{"compound": "BaAu2Se2", "space_group": "I41/amd", "method": "r2SCAN+SOC", "intrinsic a-axis thermopower at 900 K [μV K⁻¹]": -84, "Seebeck coefficient S_c of the undoped material at 900 K [μV K⁻¹]": -870}
{"compound": "In2SiS3", "space_group": "P-1", "method": "HSE06+SOC", "900 K thermoelectric power (TEP) without doping [μV K⁻¹]": -108}